HSE06 ΔSCF on r2SCAN+rVV10 geometries predicts that a surface Zr atom (bonded to 6 O, and to S of the adsorbate; 1.7 Å below the adsorbate-free surface's top heavy atom; one of 2 alike) beside the adsorbed product of the step OH* + EtSH → SEt* + H2O on monoclinic ZrO2(-111) hydroxylated to 4.5 bridged OH groups/nm² (surface concentration Γ = 0.75 nm⁻²) (remark: its lab check passed, but had no case like this; the product may have lower forms; less sure for a transition metal in a compound) has a ΔEB(Zr 3d5/2) relative to the substrate line of -0.11 eV.